First-principles data

We ran r²SCAN+rVV10 on C12H13NO8 in P-1 and found that its electron density of states mass is 7.6 m_e, its effective density of conduction states at 300 K is 5.2e+20 per cm³, its distance to the next conduction band is 0.01 eV, its hole density of states mass is 15 m_e, its effective density of valence states at 300 K is 1.5e+21 per cm³ and its distance to the next valence band is 0.07 eV.

We ran DFT-r2SCAN on Dy2(SO3)2(SO4)·2H2O in C2/c and found that its electron density of states mass is 5.3 m_e, its effective density of conduction states at 300 K is 3.1e+20 per cm³, its distance to the next conduction band is 0.00 eV, its hole mass is 6.3 m_e, its hole density of states mass is 6.5 m_e and its effective density of valence states at 300 K is 4.1e+20 per cm³.

When SrRaBr4 in R-3m is calculated with r²SCAN+rVV10, the electron density of states mass is 0.32 m_e, the effective density of conduction states at 300 K is 4.5e+18 per cm³, the distance to the next conduction band is 1.00 eV, the hole mass is 1.2 m_e, the hole density of states mass is 3.7 m_e and the effective density of valence states at 300 K is 1.8e+20 per cm³.

We ran r²SCAN+rVV10 on RbNaZrCl6 in P-31c and found that its electron density of states mass is 12 m_e, its effective density of conduction states at 300 K is 1e+21 per cm³, its distance to the next conduction band is 0.00 eV, its hole mass is 26 m_e, its hole density of states mass is 27 m_e and its effective density of valence states at 300 K is 3.5e+21 per cm³.